Simulation summary

With r2SCAN, we obtain for the (100) face of LiY6S8 [No. 225] a surface energy of 0.64 J/m². With r2SCAN, we obtain for the (102) face of HfMn4Ni15 [No. 123] a surface energy of 2.55 J/m². With AFQMC on cohesion (against r2SCAN), we obtain for chalcopyrite ZnSiAs2 [No. 122] a correction by AFQMC to the cohesive energy of 0.02 eV per atom. Calculations on Rh2FeGa [No. 225] with r2SCAN yield a volume of 13.4 Å³ per atom.